crystal	space group	system	functional	remark	result	measured
barium strontium tungsten oxide (Ba2SrW2O9)	R-3m	+2.25% shear strain between [1-100] and [0001]	r2SCAN	-	nearest-neighbor distance averaged over all atoms 2.072 Å; shortest Ba–neighbor distance in the first coordination shell 2.772 Å; first-shell Ba bond distance (max.) 3.053 Å	-
YAl2	P6/mmm	-2% biaxial strain in the (0001) plane	HSE06	doubtful	E_strain 10.58 meV atom⁻¹	-
HfTiSe2Te2	Pm	on the lattice of HfZrSe2Te2	r2SCAN	-	computed bandgap 0.00 eV	-
Cu3AsS4	P-43m	-2% uniaxial strain along [110]	PET-OMat-S (machine-learned potential)	without LO-TO splitting	ω_max(Γ) 312 1/cm	-
In2AlGaSe6	P1	at 6 GPa	r2SCAN	-	V/N 24.0 Å3/atom	-
Al3PAs2	Imm2	-	r2SCAN	-	V/N 22.1 Å3/atom	-
ordered BaAs0.25P2.75	P1	-	PBEsol	-	bulk modulus B 42 GPa	-
ordered Sc0.75In0.25N	Pm-3m	-3% uniaxial strain along [111]	PBEsol	-	E_strain 11.82 meV atom⁻¹; stress along the uniaxial loading direction (positive for tension) -10.71 GPa	-
Ta2Cu	Fmmm	-	HSE06	-	lowest Γ-point phonon frequency excluding acoustic modes (imaginary reported as negative) 88.78 1/cm	-
Sc-Zr-Co compound ScZrCo4	F-43m	-	PBEsol	-	electron-phonon resistivity at 300 K 37.3 μΩ cm	-
ordered CdS0.25Te0.75	P3m1	-	HSE06	-	computed bandgap 1.10 eV	-
nickel monoaluminide	P213	-	OFR2	-	formation energy per atom -0.64 eV/atom	NiAl (Pm-3m): formation enthalpy -117.6 kJ/mol (298 K, solid alloy from solid Ni and Al)